Simulation summary

DFT-r2SCAN predicts that a neutral Zr vacancy in HfZrSe4 [P-3m1] (36-atom cell) (remark: doubtful: the moment doesn't fit the electron count, so bands are partly filled on this k-mesh) has a total spin moment ms of the cell of 2.256 Bohr magnetons and a largest local spin magnetic moment μ_spin of 0.250 Bohr magnetons. DFT-PBEsol gives a film with its surfaces parallel to the (110) planes of Au2 In1 Sc1 (t ≈ 7 Å, outermost Au atoms replaced with Ag) (remark: doubtful) a density of electronic states g(E) within roughly 0.2 eV on either side of the Fermi level of 0.667 states/eV per atom. PBE+D3(BJ) gives a two-dimensional crystal of Hf1 Se1 Te1 [#156] (number of layers: 2) an avg. NN distance rNN of 2.735 angstrom, a vertical distance between the top and bottom atoms of 9.769 angstrom and a mean spacing of neighbouring layers of 6.397 angstrom. DFT-PBEsol gives a neutral vacant Mg site in Li2 Mg1 [#63] (supercell of 36 atoms, under lithium-rich conditions) (remark: doubtful: it includes the strain energy of another functional's geometry) an E_form of 0.6 eV. DFT-PBEsol gives IrPd3 [P21/m] a shortest interatomic distance d_min of 2.650 angstrom. rev-vdW-DF2 gives a two-dimensional crystal of As3 H5 O10 [#2] (number of layers: 2) a calculated VBM–CBM gap of 3.2 eV. DFT-PBEsol predicts that the (110) face of B3 AlP (5.8-Å-thick slab) has an avg. NN distance rNN of 2.342 angstrom, a film thickness measured between the outermost atomic centers of 4.240 angstrom and a shortest interatomic distance d_min of 2.323 angstrom. DFT-HSE06 gives the (001) face of low cristobalite (SiO2) (8.8-Å-thick slab) a calculated VBM–CBM gap of 5.4 eV. Measurements on bulk SiO2 (amorphous, fused silica) find a band gap of 8.9 eV.